When Ba4Mo2SO7 [C2/m] is calculated with SOGGA (remark: doubtful: it includes the strain energy of another functional's geometry), the mixing enthalpy with respect to I4/mmm Ba2MoO4 and I4/mmm Ba2MoS4 is 121.3 meV atom⁻¹.
When Mo2Ba4S7O [C2/m, #12] is calculated with HSE06 hybrid DFT (remark: doubtful: it includes the strain energy of another functional's geometry), the mixing enthalpy with respect to I4/mmm Ba2MoO4 and I4/mmm Ba2MoS4 is -11.01 meV atom⁻¹.